First-principles data

crystal  space group  method  remark  result
Cu8O3S  P-42m  PBEsol  -  lattice constant a 4.334 Å; lattice constant c 8.955 Å
Pb₆SeSTe₄  Cmmm  TPSS  doubtful: the gap is so narrow that the bands may be inverted  electron effective mass 0.16 electron masses